At the r²SCAN ΔSCF on r²SCAN+rVV10 geometries level, a surface O atom (bonded to H and 2 Zn; 0.2 Å above the adsorbate-free surface's top heavy atom) beside intact adsorbed SiMe2(NMe2)2 on hydroxylated wurtzite ZnO(0001), with 5.6 bridging OH per nm² (coverage 0.92 per nm²) (remark: its lab check passed, but had no case like this; the slab has an unscreened polarization field; a bond of the surface opens) shows an O 1s XPS shift due to final-state effects, measured from the substrate's own peak of 0.97 eV. At the r²SCAN ΔSCF level, a vacancy of O next to a vacancy of O in α-quartz GeO2 (P3121) (charge +2, atom: O with 3 Ge at 1.88 to 1.92 Å, 1.9 Å from the defect) (remark: such values missed their lab check) shows a ΔEB(O 1s) due to final-state effects (vs. the pristine host) of -0.30 eV.